Simulation summary

r2SCAN+rVV10 gives the (010) surface of Fr4SrCdPo4 (I222) a γ<sub>surf</sub> of 0.2 J/m2.
DFT-HSE06 gives Y<sub>5</sub>SiP<sub>3</sub> (R3m) a formation enthalpy of -1.3 eV/atom.
r2SCAN+rVV10 gives Hf<sub>2</sub>WO<sub>7</sub> (P-1) a computed band gap of 3.4 eV.
DFT-r2SCAN predicts that VRuAs (P-62m) has a shear modulus of elasticity of 95 GPa and a Young's modulus of elasticity of 245 GPa.
HSE06 with spin-orbit coupling predicts that K2HgSn (P63/mmc) has a minimum direct gap minus fundamental gap from HSE06 with spin-orbit coupling of 0.12 eV and a SOC-induced band gap narrowing (HSE06) of -0.39 eV.
DFT-r2SCAN predicts that Ga<sub>7</sub>C (P2/m) has a cell volume per atom of 19 Å3/atom.
r2SCAN+rVV10 predicts that ScBePS (P3m1) has a cell volume per atom of 17 Å3/atom.
DFT-r2SCAN gives Ac2Co3O9 (I23) a maximum on-site magnetic moment of 0.73 μ_B and a magnetization of 0.20 T.
r2SCAN+U+rVV10 gives Co<sub>2</sub>Sb<sub>2</sub>O<sub>5</sub> (Pbam) a cell volume per atom of 14 Å3/atom.
DFT-r2SCAN gives LiCu3Al4Te8 (P-4) a theoretical density of 4.93 g/cm^3, a signed distance to the hull of all other phases (positive above) of 6 meV atom⁻¹ and an energy of cohesion of 3.39 eV/atom.
DFT-r2SCAN predicts that Mg<sub>3</sub>MnRu<sub>3</sub>Sb<sub>3</sub>O<sub>20</sub> (Cmm2) has a compression modulus of 200 GPa.
DFT-r2SCAN gives a (331) slab of Co<sub>3</sub>Zn (Fm-3m) a γ<sub>surf</sub> of 2.2 J/m2.
DFT-r2SCAN predicts that the (110) surface of NbFeCoGa (F-43m) has a γ<sub>surf</sub> of 2.2 J/m2.
DFT-r2SCAN gives Nb5Mn4Pd (C2) a magnetic moment of 0.0 Bohr magnetons per atom.
r2SCAN+rVV10 gives titanium(IV) carbonate (P2<sub>1</sub>/c) a computed lowest direct bandgap of 2.55 eV.
DFT-r2SCAN predicts that W<sub>9</sub>C (Pmn2<sub>1</sub>) has a cell volume per atom of 15 Å3/atom.